Calculated properties

We ran PBEsol ΔSCF on r²SCAN+rVV10 geometries on a surface Ti atom (bonded to 6 N; 3.6 Å below the surface's top heavy atom; one of 12 alike) of TiN(111), with a full layer of F in the places of the next N (remark: its lab check passed, but had no case like this; an idealized termination) and found that its Ti 2p3/2 chemical shift referenced to the substrate's own Ti 2p3/2 line is -0.04 eV. We ran PBEsol ΔSCF on r²SCAN+rVV10 geometries on a surface Ti atom (bonded to 4 Si, and to O of the adsorbate; 0.2 Å above the adsorbate-free surface's top heavy atom) beside reacted O3 (split into 3 × O (on Si and Ti)) on bare TiSi2 (001) substrate (C54 phase) (coverage 0.64 per nm²) (remark: its lab check passed, but had no case like this; the thin slab distorts; the surface is metastable, as it has a lower form; other products may be lower) and found that its Ti 2p3/2 chemical shift referenced to the substrate's own Ti 2p3/2 line is 1.06 eV.